Relaxed structures from a DFT study of these cases:
- interstitial C in Cu3Al (Pmmn)
- interstitial C next to a vacancy of Al in Cu3Al (Pmmn)
- interstitial C next to a vacancy of Cu in Cu3Al (Pmmn)
- C at a vacancy of Cu near Cu on Al's site in Cu3Al (Pmmn)

They can include metastable forms and reference structures, such as a clean host or a free molecule. Learned potentials proposed many of the starting structures, and made any amorphous part.

A periodic cell (Al47CCu144), relaxed in r2SCAN:
192
Lattice="0 -10.2791 -8.9549 0 -10.2791 8.9549 -12.5612 0 8.9549" pbc="T T T"
Cu -2.086 -10.264 -7.455
Cu 0.001 -12.847 -5.966
Cu 0 -7.703 -5.952
Cu -2.091 -11.554 -5.206
Cu -2.089 -8.998 -5.213
Cu 0 -14.127 -3.74
Cu -4.184 -11.567 -3.74
Cu 0.001 -11.566 -3.745
Cu -4.183 -8.988 -3.743
Cu 0 -8.995 -3.74
Cu -2.088 -15.415 -2.989
Al -2.093 -12.847 -2.976
Cu -6.277 -10.276 -2.989
Cu -2.093 -10.278 -2.984
Al -2.092 -7.709 -2.981
Cu -2.085 -5.139 -2.982
Al 0.001 -15.421 -1.497
Cu -4.184 -12.851 -1.485
Cu 0 -12.848 -1.491
Al -8.369 -10.271 -1.495
Al -4.188 -10.28 -1.498
Al 0.001 -10.279 -1.498
Cu -4.183 -7.708 -1.488
Cu -0.001 -7.709 -1.483
Cu -2.086 -16.707 -0.738
Cu -6.273 -14.144 -0.733
Cu -2.09 -14.141 -0.735
Cu -6.278 -11.559 -0.735
Cu -2.093 -11.56 -0.733
Cu -6.278 -8.996 -0.734
Cu -2.093 -9.001 -0.735
Cu -6.281 -6.421 -0.734
Cu -2.091 -6.421 -0.732
Cu -2.098 -3.86 -0.731
Cu -4.185 -16.705 0.737
Cu -8.38 -14.124 0.732
Cu -4.182 -14.128 0.738
Cu 0.001 -14.129 0.737
Cu -8.358 -11.567 0.746
Cu -4.186 -11.568 0.737
Cu -8.375 -8.986 0.732
Cu -4.184 -8.988 0.738
Cu 0 -8.988 0.738
Cu -8.374 -6.431 0.735
Cu -4.186 -6.429 0.736
Cu -4.187 -3.848 0.734
Al -2.086 -17.995 1.49
Cu -6.283 -15.417 1.49
Cu -2.091 -15.425 1.488
Al -6.277 -12.852 1.499
Al -2.092 -12.852 1.496
Al -10.475 -12.838 1.491
Cu -10.476 -10.276 1.46
Cu -6.28 -10.276 1.486
Cu -2.092 -10.278 1.489
Al -10.471 -7.714 1.492
Al -6.278 -7.709 1.502
Al -2.092 -7.702 1.5
Cu -6.281 -5.142 1.489
Cu -2.09 -5.13 1.487
Al -2.092 -2.559 1.517
Cu -4.181 -17.988 2.984
Al -8.375 -15.418 2.976
Al -4.187 -15.417 2.977
Cu -8.379 -12.85 2.987
Cu -4.19 -12.847 2.989
Al -12.56 -10.279 2.966
Al -8.384 -10.275 2.973
Al -4.191 -10.275 2.978
Cu -8.372 -7.709 2.986
Cu -4.19 -7.703 2.989
Cu 0.001 -7.712 2.998
Al -8.374 -5.14 2.976
Al -4.184 -5.134 2.975
Al 0.001 -5.139 2.977
Cu -4.186 -2.567 2.99
Cu -6.273 -19.279 3.736
Cu -6.283 -16.7 3.743
Cu -2.091 -16.698 3.741
Cu -10.472 -14.136 3.737
Cu -6.284 -14.139 3.744
Cu -2.088 -14.139 3.738
Cu -10.471 -11.555 3.736
Cu -6.296 -11.558 3.73
Cu -2.1 -11.558 3.727
Cu -10.476 -9 3.731
Cu -6.28 -8.999 3.744
Cu -2.093 -8.982 3.73
Cu -10.466 -6.424 3.739
Cu -6.281 -6.415 3.743
Cu -2.094 -6.41 3.741
Cu -6.276 -3.858 3.74
Cu -2.091 -3.854 3.745
Cu -6.275 -1.28 3.74
Cu -8.356 -19.259 5.207
Cu -8.379 -16.711 5.216
Cu -4.181 -16.704 5.212
Cu -8.386 -14.136 5.211
Cu -4.2 -14.135 5.209
Cu -8.384 -11.57 5.209
Cu -4.219 -11.57 5.204
Cu -8.384 -8.986 5.206
Cu -4.187 -8.988 5.213
Cu -12.558 -6.434 5.22
Cu -8.372 -6.43 5.213
Cu -4.186 -6.427 5.213
Cu -0.001 -6.431 5.21
Cu -8.355 -3.856 5.209
Cu -4.183 -3.849 5.214
Cu -8.356 -1.287 5.214
Cu -2.132 -10.206 5.946
Al -10.478 -18.003 5.988
Al -6.272 -17.985 5.976
Cu -10.477 -15.428 5.97
Cu -6.284 -15.418 5.971
Al -10.47 -12.851 5.972
Al -6.299 -12.852 5.972
Al -2.148 -12.882 5.951
Cu -10.468 -10.28 5.962
Cu -6.301 -10.28 5.96
Al -10.47 -7.712 5.976
Al -6.279 -7.713 5.976
Al -2.09 -7.692 5.976
Cu -10.464 -5.142 5.963
Cu -6.275 -5.142 5.971
Al -10.415 -2.58 5.972
Al -6.271 -2.57 5.977
C -0.925 -11.382 6.812
Cu -12.556 -18.005 7.471
Cu -8.373 -17.989 7.464
Al -8.381 -15.421 7.457
Al -4.188 -15.42 7.457
Cu -4.217 -12.853 7.464
Cu -8.38 -12.85 7.466
Al -8.38 -10.277 7.455
Al -4.231 -10.269 7.458
Cu -8.378 -7.706 7.465
Cu -4.186 -7.71 7.47
Al -12.555 -5.139 7.464
Al -8.377 -5.136 7.457
Al -4.179 -5.143 7.456
Cu -12.489 -2.573 7.494
Cu -8.354 -2.569 7.469
Cu -10.498 -19.288 8.209
Cu -10.468 -16.703 8.222
Cu -10.47 -14.138 8.219
Cu -6.292 -14.143 8.223
Cu -10.468 -11.559 8.216
Cu -6.297 -11.561 8.219
Cu -10.469 -8.999 8.22
Cu -6.293 -8.993 8.223
Cu -2.066 -9.004 8.216
Cu -10.467 -6.421 8.221
Cu -6.281 -6.419 8.221
Cu -10.468 -3.856 8.219
Cu -10.44 -1.268 8.218
Cu -2.12 -11.53 8.288
Cu -12.555 -19.271 9.683
Cu -12.559 -16.714 9.687
Cu -8.377 -14.128 9.693
Cu -12.559 -11.571 9.687
Cu -8.378 -11.569 9.693
Cu -4.189 -11.569 9.686
Cu -8.376 -8.99 9.695
Cu -4.187 -8.988 9.687
Cu -12.558 -6.43 9.694
Cu -8.372 -6.431 9.691
Cu -12.559 -3.846 9.697
Cu -12.552 -1.247 9.668
Cu -10.467 -15.419 10.444
Cu -10.467 -10.28 10.443
Cu -6.28 -10.282 10.442
Cu -10.466 -5.139 10.445
Al -10.468 -12.849 10.453
Al -6.279 -12.848 10.455
Al -10.468 -7.71 10.459
Al -6.279 -7.709 10.457
Al -12.559 -15.421 11.926
Cu -12.558 -12.846 11.94
Cu -8.375 -12.846 11.946
Al -12.555 -10.275 11.928
Al -8.374 -10.277 11.935
Al -4.183 -10.28 11.933
Cu -8.377 -7.709 11.947
Cu -10.464 -14.141 12.699
Cu -10.463 -11.556 12.7
Cu -10.472 -8.999 12.708
Cu -10.468 -6.419 12.701
Cu -12.501 -11.558 14.143
Cu -12.555 -14.145 14.157
Cu -12.554 -8.997 14.208
Cu -10.443 -10.274 14.931

A periodic cell (Al48CCu143), relaxed in r2SCAN:
192
Lattice="0 -10.2791 -8.9549 0 -10.2791 8.9549 -12.5612 0 8.9549" pbc="T T T"
Cu 0 -12.854 -5.952
Al -0.001 -10.28 -5.961
Cu -0.001 -7.717 -5.969
Cu -2.091 -11.559 -5.214
Cu -2.092 -8.995 -5.21
Cu 0 -14.127 -3.732
Cu -4.179 -11.564 -3.741
Cu -0.001 -11.569 -3.734
Cu -4.181 -8.977 -3.74
Cu -0.001 -8.993 -3.737
Cu -0.003 -6.438 -3.744
Al -2.094 -12.848 -2.981
Cu -6.265 -10.28 -2.992
Cu -2.093 -10.274 -2.991
Al -2.089 -7.697 -2.974
Cu -2.075 -5.112 -2.974
Al 0.001 -15.428 -1.499
Cu -4.181 -12.85 -1.488
Cu -0.001 -12.85 -1.49
Al -8.34 -10.282 -1.497
Al -4.181 -10.274 -1.498
Al -0.002 -10.273 -1.499
Cu -4.184 -7.703 -1.486
Cu -0.001 -7.693 -1.489
Al -0.001 -5.079 -1.5
Cu -2.09 -16.708 -0.741
Cu -6.261 -14.148 -0.728
Cu -2.09 -14.142 -0.74
Cu -6.262 -11.561 -0.734
Cu -2.095 -11.558 -0.741
Cu -6.271 -8.996 -0.732
Cu -2.093 -8.993 -0.738
Cu -6.281 -6.42 -0.735
Cu -2.089 -6.407 -0.734
Cu -2.076 -3.839 -0.726
Cu -4.187 -16.711 0.735
Cu -0.001 -16.721 0.724
Cu -8.362 -14.132 0.743
Cu -4.181 -14.128 0.738
Cu 0 -14.134 0.728
Cu -8.367 -11.571 0.737
Cu -4.183 -11.567 0.739
Cu -0.002 -11.569 0.723
Cu -8.376 -8.99 0.736
Cu -4.185 -8.989 0.738
Cu -0.001 -8.982 0.731
Cu -8.375 -6.431 0.735
Cu -4.187 -6.426 0.734
Cu -0.002 -6.418 0.731
Cu -4.19 -3.849 0.738
Cu 0 -3.848 0.741
Cu -0.018 -1.31 0.762
Al -2.093 -17.987 1.505
Cu -6.274 -15.424 1.492
Cu -2.095 -15.419 1.483
Al -10.466 -12.856 1.528
Al -6.277 -12.848 1.501
Al -2.093 -12.847 1.495
Cu -10.471 -10.277 1.507
Cu -6.282 -10.28 1.487
Cu -2.095 -10.278 1.484
Al -10.469 -7.705 1.506
Al -6.28 -7.71 1.501
Al -2.095 -7.708 1.499
Cu -6.284 -5.143 1.49
Cu -2.093 -5.139 1.488
Al -2.095 -2.573 1.499
Cu -2.099 0 1.497
Al -4.188 -20.552 2.986
Cu -4.187 -17.985 2.992
Al -8.372 -15.419 2.98
Al -4.183 -15.415 2.978
Al -0.003 -15.435 2.953
Cu -8.374 -12.849 2.993
Cu -4.185 -12.847 2.992
Al -8.375 -10.281 2.983
Al -4.188 -10.281 2.979
Al -0.006 -10.282 2.955
Cu -8.375 -7.712 2.989
Cu -4.189 -7.707 2.989
Cu -0.002 -7.71 2.983
Al -8.377 -5.144 2.973
Al -4.186 -5.139 2.975
Al -0.001 -5.145 2.989
Cu -4.185 -2.571 2.993
Cu -6.273 -16.696 3.746
Cu -2.092 -16.693 3.747
Cu -10.469 -14.141 3.75
Cu -6.282 -14.137 3.741
Cu -2.095 -14.134 3.744
Cu -6.285 -11.56 3.74
Cu -2.102 -11.563 3.747
Cu -10.469 -8.999 3.742
Cu -6.284 -9.001 3.741
Cu -2.098 -9.003 3.744
Cu -10.47 -6.419 3.746
Cu -6.284 -6.421 3.746
Cu -2.095 -6.422 3.742
Cu -6.276 -3.863 3.74
Cu -2.088 -3.861 3.738
Cu -6.269 -1.283 3.735
Cu -6.286 -19.278 3.751
Cu -10.468 -11.558 3.752
Cu -0.047 -11.597 5.138
Cu -8.38 -19.277 5.217
Cu -8.372 -16.712 5.212
Cu -4.177 -16.696 5.219
Cu -0.008 -14.159 5.172
Cu -8.373 -14.131 5.215
Cu -4.194 -14.126 5.211
Cu -8.374 -11.568 5.218
Cu -4.204 -11.574 5.214
Cu -8.38 -8.986 5.214
Cu -4.202 -8.988 5.209
Cu -0.01 -8.982 5.201
Cu -8.384 -6.424 5.217
Cu -4.189 -6.429 5.212
Cu -0.002 -6.425 5.21
Cu -8.345 -3.867 5.203
Cu -4.178 -3.853 5.21
Cu -8.344 -1.304 5.207
Al -10.466 -17.982 5.97
Al -6.282 -17.991 5.979
Cu -10.468 -15.42 5.965
Cu -6.283 -15.422 5.967
Al -6.283 -12.852 5.979
Al -2.09 -12.851 6.018
Al -10.466 -12.849 5.977
Cu -10.468 -10.276 5.967
Cu -6.292 -10.278 5.965
Cu -2.141 -10.284 5.974
Al -10.472 -7.708 5.974
Al -6.291 -7.709 5.978
Al -2.097 -7.713 5.973
Cu -10.489 -5.146 5.983
Cu -6.274 -5.141 5.973
Cu -2.09 -5.142 5.962
Al -10.391 -2.676 5.952
Al -6.257 -2.573 5.972
Cu -12.554 -18.006 7.456
Cu -8.374 -17.991 7.469
Al -8.375 -15.421 7.454
Al -4.183 -15.412 7.456
Cu -4.197 -12.85 7.476
Cu -8.373 -12.85 7.469
Al -8.378 -10.277 7.459
Al -4.222 -10.276 7.46
Al -0.118 -10.263 7.507
Cu -8.382 -7.707 7.469
Cu -4.193 -7.712 7.461
Al -8.371 -5.143 7.458
Al -4.178 -5.143 7.456
Cu -8.327 -2.587 7.474
Cu -10.465 -19.267 8.229
Cu -10.466 -16.691 8.219
Cu -10.469 -14.136 8.213
Cu -6.284 -14.145 8.221
Cu -10.469 -11.56 8.213
Cu -6.29 -11.562 8.222
Cu -10.472 -9 8.214
Cu -6.293 -8.994 8.225
Cu -2.125 -8.993 8.231
Cu -10.473 -6.421 8.227
Cu -6.279 -6.424 8.223
Cu -2.162 -11.558 8.255
Cu -10.456 -3.878 8.252
Cu -10.438 -1.301 8.31
Cu -12.557 -19.283 9.696
Cu -8.377 -14.131 9.688
Cu -8.379 -11.568 9.692
Cu -4.219 -11.566 9.715
Cu -8.381 -8.986 9.695
Cu -4.192 -8.992 9.695
Cu -8.376 -6.428 9.692
Cu -10.468 -15.419 10.439
Al -10.468 -12.851 10.44
Cu -10.47 -10.276 10.432
Cu -6.291 -10.275 10.446
Al -6.288 -12.854 10.455
Al -10.469 -7.703 10.452
Al -6.283 -7.711 10.462
Cu -10.47 -5.137 10.455
Cu -12.56 -12.859 11.916
Cu -8.371 -12.853 11.94
Al -8.372 -10.28 11.935
Cu -8.373 -7.708 11.947
Cu -10.475 -14.145 12.685
Cu -10.455 -11.562 12.67
Cu -10.469 -8.992 12.68
Cu -10.467 -6.418 12.699
Cu -10.436 -10.245 14.896
C -11.591 -11.686 15.731

A periodic cell (Al48CCu143), relaxed in r2SCAN:
192
Lattice="0 -10.2791 -8.9549 0 -10.2791 8.9549 -12.5612 0 8.9549" pbc="T T T"
Cu -0.002 -12.85 -5.964
Al -0.001 -10.28 -5.982
Cu 0 -7.711 -5.971
Cu -2.09 -11.559 -5.217
Cu -2.094 -8.999 -5.216
Cu 0 -9.02 -3.753
Cu -0.014 -6.467 -3.762
Cu -0.001 -14.13 -3.739
Cu -4.18 -11.569 -3.745
Cu 0 -11.583 -3.74
Cu -4.192 -8.999 -3.745
Al -2.093 -12.851 -2.977
Cu -6.279 -10.28 -2.983
Cu -2.091 -10.284 -2.991
Al -2.096 -7.721 -2.988
Cu 0 -17.978 -1.486
Al -0.002 -15.416 -1.493
Cu -4.18 -12.848 -1.485
Cu -0.001 -12.85 -1.484
Al -8.372 -10.272 -1.498
Al -4.181 -10.278 -1.499
Al 0.001 -10.281 -1.501
Cu -4.188 -7.707 -1.5
Al -0.116 -5.2 -1.507
Cu -0.059 -2.499 -1.47
Cu -2.093 -16.698 -0.732
Cu -6.263 -14.136 -0.735
Cu -2.092 -14.137 -0.729
Cu -6.269 -11.552 -0.733
Cu -2.09 -11.557 -0.733
Cu -6.276 -8.994 -0.732
Cu -2.09 -8.998 -0.737
Cu -6.292 -6.425 -0.733
Cu -2.125 -6.435 -0.733
Cu -2.14 -3.866 -0.746
Cu -0.002 -19.26 0.735
Cu -4.186 -16.705 0.738
Cu -0.002 -16.702 0.742
Cu -8.375 -14.125 0.724
Cu -4.179 -14.128 0.747
Cu -0.002 -14.125 0.744
Cu -8.37 -11.568 0.733
Cu -4.183 -11.571 0.738
Cu -0.001 -11.562 0.733
Cu -8.373 -8.988 0.737
Cu -4.184 -8.992 0.736
Cu 0 -8.983 0.727
Cu -8.379 -6.43 0.739
Cu -4.194 -6.433 0.737
Cu -4.2 -3.849 0.739
Cu -0.002 -1.277 0.745
Cu -0.014 -3.85 0.752
Al -2.094 -17.984 1.505
Cu -6.285 -15.416 1.483
Cu -2.092 -15.415 1.494
Al -10.465 -12.848 1.513
Al -6.283 -12.85 1.497
Al -2.087 -12.847 1.512
Cu -10.468 -10.279 1.492
Cu -6.274 -10.278 1.49
Cu -2.09 -10.282 1.494
Al -10.468 -7.712 1.498
Al -6.284 -7.708 1.506
Al -2.091 -7.709 1.5
Cu -6.28 -5.141 1.483
Cu -2.1 -5.138 1.484
Al -2.099 -2.569 1.492
Cu -4.186 -17.989 2.989
Al -8.377 -15.415 2.975
Al -4.19 -15.421 2.98
Al -0.004 -15.404 3.007
Cu -8.373 -12.851 2.987
Cu -4.19 -12.85 2.992
Al -8.374 -10.282 2.975
Al -4.177 -10.286 2.982
Al -0.002 -10.276 2.975
Cu -8.375 -7.714 2.991
Cu -4.186 -7.713 2.989
Cu -0.001 -7.703 2.979
Al -8.366 -5.145 2.976
Al -4.184 -5.144 2.978
Al -0.001 -5.142 2.981
Cu -4.183 -2.569 2.988
Cu -6.281 -19.276 3.742
Cu -6.292 -16.698 3.736
Cu -2.09 -16.688 3.747
Cu -6.282 -14.139 3.739
Cu -10.468 -11.562 3.744
Cu -6.283 -11.561 3.739
Cu -10.467 -9.006 3.739
Cu -6.276 -9.004 3.742
Cu -2.091 -9.001 3.742
Cu -10.475 -6.428 3.722
Cu -6.28 -6.42 3.745
Cu -2.091 -6.421 3.742
Cu -6.263 -3.859 3.729
Cu -2.091 -3.86 3.739
Cu -6.274 -1.277 3.739
Cu -10.469 -14.14 3.75
Cu -2.079 -14.143 3.757
Cu -2.081 -11.578 3.754
Cu -8.38 -19.268 5.212
Cu -8.38 -16.707 5.213
Cu -4.219 -16.728 5.203
Cu -8.374 -14.129 5.213
Cu -4.196 -14.131 5.209
Cu -8.373 -11.572 5.212
Cu -4.198 -11.565 5.216
Cu -0.009 -11.545 5.201
Cu -8.371 -8.995 5.211
Cu -4.187 -8.989 5.213
Cu -0.004 -8.962 5.209
Cu -8.372 -6.432 5.213
Cu -4.18 -6.435 5.212
Cu 0 -6.417 5.215
Cu -4.18 -3.852 5.212
Cu -8.331 -3.847 5.192
Cu -8.346 -1.272 5.203
Cu -10.428 -5.205 5.9
Al -10.393 -2.498 5.895
Al -10.47 -17.984 5.975
Al -6.295 -17.993 5.978
Cu -10.469 -15.417 5.972
Cu -6.288 -15.419 5.965
Cu -2.164 -15.448 5.951
Al -10.467 -12.851 5.981
Al -2.097 -12.873 5.958
Al -6.284 -12.849 5.976
Cu -10.467 -10.287 5.963
Cu -6.284 -10.276 5.967
Cu -2.093 -10.282 5.962
Al -10.465 -7.731 5.963
Al -6.284 -7.708 5.977
Al -2.091 -7.709 5.979
Cu -6.261 -5.14 5.962
Cu -2.094 -5.139 5.967
Al -6.258 -2.568 5.972
C -11.589 -3.849 6.59
Cu -8.382 -17.987 7.468
Al -8.378 -15.417 7.459
Al -4.223 -15.422 7.462
Cu -8.376 -12.849 7.469
Cu -4.206 -12.846 7.464
Al -8.378 -10.28 7.453
Al -4.183 -10.281 7.454
Al -0.003 -10.254 7.462
Cu -12.554 -7.716 7.45
Cu -8.375 -7.712 7.467
Cu -4.185 -7.712 7.466
Al -8.338 -5.141 7.452
Al -4.181 -5.14 7.458
Cu -8.342 -2.558 7.456
Cu -10.468 -19.266 8.226
Cu -10.471 -16.692 8.22
Cu -10.47 -14.137 8.225
Cu -6.295 -14.136 8.222
Cu -10.469 -11.563 8.219
Cu -6.287 -11.553 8.22
Cu -2.097 -11.561 8.211
Cu -10.467 -9.01 8.22
Cu -6.28 -9 8.221
Cu -2.096 -8.996 8.222
Cu -10.463 -6.437 8.225
Cu -6.271 -6.424 8.219
Cu -10.456 -1.264 8.227
Cu -10.443 -3.868 8.266
Cu -8.383 -14.128 9.699
Cu -8.378 -11.568 9.69
Cu -4.186 -11.569 9.684
Cu -8.376 -8.991 9.69
Cu -4.19 -8.985 9.69
Cu -12.557 -6.422 9.677
Cu -8.374 -6.429 9.687
Cu -10.473 -15.42 10.441
Al -6.281 -12.845 10.449
Cu -10.472 -10.28 10.445
Cu -6.282 -10.278 10.444
Cu -2.096 -10.277 10.439
Al -10.474 -12.843 10.455
Al -10.469 -7.713 10.459
Al -6.282 -7.707 10.454
Cu -10.47 -5.143 10.453
Cu -8.364 -12.844 11.94
Al -8.38 -10.276 11.93
Al -4.185 -10.28 11.927
Cu -8.377 -7.707 11.941
Cu -12.559 -12.858 11.969
Cu -10.458 -14.14 12.662
Cu -10.483 -11.557 12.684
Cu -10.472 -8.998 12.699
Cu -10.469 -6.418 12.695
Cu -10.478 -10.269 14.925

A periodic cell (Al48CCu143), relaxed in r2SCAN:
192
Lattice="0 -10.2791 -8.9549 0 -10.2791 8.9549 -12.5612 0 8.9549" pbc="T T T"
Cu 0.001 -7.721 -5.963
Cu -2.093 -11.564 -5.215
Cu -2.093 -9.01 -5.215
Cu 0 -14.131 -3.737
Cu -4.189 -11.573 -3.743
Cu 0 -11.581 -3.736
Cu -4.187 -8.994 -3.744
Cu -0.001 -6.458 -3.736
Al -2.096 -12.854 -2.979
Cu -6.278 -10.278 -2.988
Cu -2.094 -10.289 -2.992
Al -2.093 -7.726 -2.985
Cu -2.092 -5.178 -2.992
Al 0 -15.417 -1.49
Cu -4.188 -12.851 -1.491
Cu -0.002 -12.852 -1.483
Al -8.375 -10.279 -1.5
Al -4.186 -10.28 -1.5
Al 0.001 -10.285 -1.494
Cu -4.184 -7.711 -1.491
Cu 0.001 -7.712 -1.498
Cu -2.093 -16.699 -0.732
Cu -6.28 -14.141 -0.739
Cu -2.096 -14.144 -0.745
Cu -6.278 -11.557 -0.737
Cu -2.095 -11.553 -0.748
Cu -6.278 -9 -0.732
Cu -2.093 -8.999 -0.736
Cu -6.282 -6.425 -0.735
Cu -2.09 -6.426 -0.736
Cu -2.071 -3.88 -0.737
Cu -0.001 -19.262 0.74
Cu -4.189 -16.711 0.732
Cu -8.384 -14.127 0.723
Cu -4.193 -14.134 0.732
Cu -0.002 -14.134 0.744
Cu -8.372 -11.566 0.738
Cu -4.194 -11.568 0.731
Cu 0 -11.573 0.744
Cu -8.371 -8.99 0.738
Cu -4.184 -8.993 0.737
Cu -8.372 -6.433 0.737
Cu -4.185 -6.431 0.732
Cu 0.001 -6.422 0.722
Cu -4.177 -3.852 0.728
Al -2.097 -17.991 1.502
Cu -6.285 -15.417 1.486
Cu -2.091 -15.424 1.485
Al -10.466 -12.852 1.495
Al -6.288 -12.851 1.492
Al -2.11 -12.848 1.451
Cu -10.466 -10.28 1.491
Cu -6.275 -10.281 1.495
Cu -2.091 -10.281 1.488
Al -10.466 -7.711 1.506
Al -6.282 -7.71 1.502
Al -2.091 -7.709 1.497
Cu -6.273 -5.14 1.483
Cu -2.09 -5.141 1.486
Al -2.093 -2.574 1.499
Cu -2.092 -0.002 1.492
Cu -4.188 -17.994 2.989
Al -8.381 -15.416 2.972
Al -4.197 -15.435 2.969
Cu -12.559 -12.851 2.992
Cu -4.191 -12.853 2.981
Cu -8.376 -12.848 2.986
Al -12.56 -10.283 2.987
Al -8.374 -10.279 2.98
Al -4.178 -10.282 2.982
Cu -8.377 -7.711 2.994
Cu -4.185 -7.712 2.986
Al -8.359 -5.15 2.974
Al -4.185 -5.138 2.973
Cu -4.187 -2.573 2.988
Cu -6.278 -19.276 3.742
Cu -6.285 -16.695 3.745
Cu -2.087 -16.724 3.744
Cu -2.127 -14.217 3.722
Cu -10.468 -14.138 3.742
Cu -6.287 -14.137 3.739
Cu -10.467 -11.559 3.743
Cu -6.279 -11.564 3.741
Cu -2.084 -11.532 3.733
Cu -10.469 -8.997 3.747
Cu -6.277 -9.004 3.746
Cu -2.089 -8.987 3.742
Cu -10.478 -6.409 3.749
Cu -6.273 -6.424 3.739
Cu -2.092 -6.414 3.737
Cu -6.283 -3.861 3.742
Cu -2.092 -3.86 3.742
Cu -6.279 -1.279 3.741
C -0.928 -13.006 4.601
Cu -8.376 -19.27 5.212
Cu -8.38 -16.71 5.213
Cu -4.195 -16.717 5.213
Cu -8.376 -14.131 5.212
Cu -4.221 -14.146 5.219
Cu -8.374 -11.571 5.212
Cu -4.2 -11.573 5.22
Cu -12.559 -9.017 5.215
Cu -8.374 -8.992 5.215
Cu -4.187 -8.989 5.215
Cu -8.374 -6.429 5.209
Cu -4.185 -6.43 5.209
Cu -8.383 -3.852 5.21
Cu -4.19 -3.853 5.211
Cu -8.368 -1.289 5.216
Cu -10.49 -5.138 5.945
Al -10.467 -17.986 5.983
Al -6.283 -17.994 5.978
Cu -10.468 -15.416 5.971
Cu -6.296 -15.428 5.972
Al -10.467 -12.851 5.98
Al -6.295 -12.85 5.98
Cu -10.467 -10.286 5.969
Cu -6.286 -10.277 5.969
Cu -2.101 -10.263 5.977
Al -10.467 -7.711 5.972
Al -6.279 -7.708 5.976
Al -2.092 -7.702 5.977
Cu -6.285 -5.142 5.963
Cu -2.094 -5.14 5.965
Al -10.462 -2.592 5.982
Al -6.283 -2.572 5.974
Al -2.165 -12.879 6.1
Al -12.559 -5.123 7.419
Al -8.379 -5.137 7.448
Cu -12.56 -17.977 7.47
Cu -8.372 -17.988 7.469
Al -8.381 -15.418 7.461
Al -4.19 -15.42 7.456
Cu -8.38 -12.849 7.473
Cu -4.223 -12.85 7.487
Al -8.378 -10.279 7.457
Al -4.191 -10.278 7.459
Cu -8.377 -7.703 7.461
Cu -4.186 -7.709 7.466
Al -4.189 -5.142 7.452
Cu -12.547 -2.552 7.508
Cu -8.362 -2.564 7.472
Cu -10.464 -19.274 8.227
Cu -10.467 -16.697 8.225
Cu -10.472 -14.137 8.225
Cu -6.292 -14.144 8.222
Cu -10.472 -11.557 8.223
Cu -6.287 -11.554 8.219
Cu -2.086 -11.55 8.232
Cu -10.465 -8.996 8.216
Cu -6.285 -8.994 8.218
Cu -2.096 -8.992 8.228
Cu -10.472 -6.418 8.211
Cu -6.282 -6.418 8.218
Cu -10.483 -3.861 8.189
Cu -10.463 -1.278 8.222
Cu -12.56 -16.708 9.702
Cu -8.379 -14.131 9.701
Cu -8.373 -11.566 9.693
Cu -4.184 -11.568 9.691
Cu -12.558 -8.979 9.676
Cu -8.372 -8.983 9.688
Cu -4.19 -8.992 9.689
Cu -8.374 -6.427 9.686
Cu -12.558 -3.855 9.697
Cu -12.557 -1.279 9.714
Cu -10.468 -15.42 10.449
Al -6.271 -12.85 10.449
Al -10.463 -12.844 10.448
Cu -10.459 -10.271 10.441
Cu -6.279 -10.279 10.441
Cu -10.471 -5.136 10.432
Al -10.468 -7.703 10.451
Al -6.28 -7.708 10.455
Cu -12.532 -12.869 11.912
Cu -8.36 -12.845 11.94
Al -8.364 -10.272 11.931
Al -4.186 -10.284 11.931
Al -12.547 -10.234 11.909
Cu -12.558 -7.69 11.935
Cu -8.373 -7.705 11.942
Al -12.56 -5.135 11.934
Al -12.556 -15.43 11.981
Cu -10.442 -14.145 12.687
Cu -10.444 -11.556 12.696
Cu -10.462 -8.996 12.699
Cu -10.469 -6.417 12.697
Cu -12.499 -11.516 14.214
Cu -12.559 -8.974 14.168
Cu -12.56 -6.426 14.17
Cu -10.461 -10.277 14.929
Al -12.558 -10.253 16.43
